DFT results

We ran r2SCAN on melt-quenched amorphous AlSiLaO$_x$N$_y$ (Al:Si:La = 43:40:17, O:N = 68:32) (remark: a learned potential made the glass) and found that its formation energy per atom (ΔE$_f$) is -2.507 eV atom⁻¹.
When melt-quenched amorphous As$_{45}$Ga$_{13}$Te$_{42}$ is calculated with r2SCAN+D3 (remark: a learned potential made the glass), the formation energy per atom (ΔE$_f$) is 0.00106 eV atom⁻¹.